Calculations on rutile-type zirconium(IV) oxide with DFT (r2SCAN) yield a number of electrons in occupied 4d states per Zr atom of 1.7, a zirconium 4d band centre (filled states only, valence band top at zero) of -3.24 eV, a number of electrons in occupied 2p states per O atom of 4.9 and an oxygen 2p band centre (filled states only, valence band top at zero) of -2.22 eV.

Calculations on Rh<sub>2</sub>MnAs (Immm, No. 71) with DFT (r2SCAN) yield a number of electrons in occupied 3d states per Mn atom of 5.5, a manganese 3d band centre (filled states only, Fermi level at zero) of -2.99 eV, a number of electrons in occupied 4d states per Rh atom of 8.4, a rhodium 4d band centre (filled states only, Fermi level at zero) of -2.93 eV, a number of electrons in occupied 4s states per As atom of 1.6 and an arsenic 4s band centre (filled states only, Fermi level at zero) of -12.67 eV.

With DFT (r2SCAN), we obtain for La<sub>6</sub>N<sub>3</sub>S<sub>4</sub>Cl (Pnma, No. 62) a number of electrons in occupied 5d states per La atom of 1.7, a lanthanum 5d band centre (filled states only, valence band top at zero) of -2.40 eV, a number of electrons in occupied 4f states per La atom of 0.2, a lanthanum 4f band centre (filled states only, valence band top at zero) of -1.09 eV, a number of electrons in occupied 2p states per N atom of 3.9 and a nitrogen 2p band centre (filled states only, valence band top at zero) of -0.94 eV.

Calculations on Zn<sub>3</sub>Cu<sub>4</sub>MgLa<sub>2</sub> (P-4m2, No. 115) with DFT (r2SCAN) yield a number of electrons in occupied 5d states per La atom of 2.6, a lanthanum 5d band centre (filled states only, Fermi level at zero) of -2.12 eV, a number of electrons in occupied 4f states per La atom of 0.2, a lanthanum 4f band centre (filled states only, Fermi level at zero) of -1.58 eV, a number of electrons in occupied 3d states per Cu atom of 9.8 and a copper 3d band centre (filled states only, Fermi level at zero) of -3.15 eV.

Calculations on C30H18N4O6 (P1) with r2SCAN+rVV10 yield a number of electrons in occupied 2p states per C atom of 2.7, a carbon 2p band centre (filled states only, valence band top at zero) of -5.06 eV, a number of electrons in occupied 1s states per H atom of 0.7, a hydrogen 1s band centre (filled states only, valence band top at zero) of -6.03 eV, a number of electrons in occupied 2p states per O atom of 4.3 and an oxygen 2p band centre (filled states only, valence band top at zero) of -4.35 eV.

With r2SCAN+rVV10, we obtain for CuCeSrSe<sub>2</sub>S (Cmcm, No. 63) a number of electrons in occupied 5d states per Ce atom of 1.9, a number of electrons in occupied 4f states per Ce atom of 1.3, a cerium 4f band centre (filled states only, valence band top at zero) of -0.28 eV, a number of electrons in occupied 3d states per Cu atom of 9.7, a copper 3d band centre (filled states only, valence band top at zero) of -2.77 eV and a number of electrons in occupied 4p states per Se atom of 4.9.

Calculations on Pd<sub>7</sub>ScBa<sub>2</sub>P<sub>3</sub> (I-4m2, No. 119) with DFT (r2SCAN) yield a number of electrons in occupied 5p states per Ba atom of 6.0, a barium 5p band centre (filled states only, Fermi level at zero) of -12.86 eV, a number of electrons in occupied 3d states per Sc atom of 1.6, a scandium 3d band centre (filled states only, Fermi level at zero) of -2.80 eV, a number of electrons in occupied 4d states per Pd atom of 9.3 and a palladium 4d band centre (filled states only, Fermi level at zero) of -3.08 eV.

Calculations on C<sub>13</sub>H<sub>13</sub>ClN<sub>4</sub>O (P-1, No. 2) with r2SCAN+rVV10 yield a number of electrons in occupied 2p states per N atom of 3.6, a nitrogen 2p band centre (filled states only, valence band top at zero) of -4.57 eV, a number of electrons in occupied 3p states per Cl atom of 5.0 and a chlorine 3p band centre (filled states only, valence band top at zero) of -3.66 eV.